Formula, Case, Functional, Remark, Result
bilayer of BiTeCl (Cl-Bi-Te from the bottom) on BiTeCl (Te-Bi-Cl from the bottom) in AbC AcB stacking, "bottom-up stacking notation, uppercase anions", LDA, not checked against measurements, interlayer spacing d (between the facing atomic planes) 2.522 Å; electrostatic potential offset between vacuum plateaus (top minus bottom) -67.8 mV; in-plane rigid-layer mode frequency 16.0 cm-1; rigid-layer compressional mode frequency 24.3 cm-1; average electrostatic potential at the top-layer atoms relative to the bottom-layer atoms -68.0 mV
"SnS₂ under ZrSSe (S-Zr-Se from the bottom), AbC AcB-stacked bilayer", "stacking notation starts at the bottom, capitals mark anions, common in-plane lattice imposed on the layers", LDA, not checked against measurements, interlayer spacing d (between the facing atomic planes) 2.891 Å; electrostatic potential offset between vacuum plateaus (top minus bottom) 9.4 mV; in-plane rigid-layer mode frequency 13.5 cm-1; rigid-layer compressional mode frequency 33.8 cm-1
"double-layer MoSSe with AbA BcB stacking order and S-terminated outer surfaces (planes S, Mo, Se, Se, Mo, S)", "biaxial strain of +2%, stacking sequence read from the bottom up, capital letters denote anions", rev-vdW-DF2, not checked against measurements; sensitive to the choice of valence shells, interlayer spacing d (between the facing atomic planes) 3.173 Å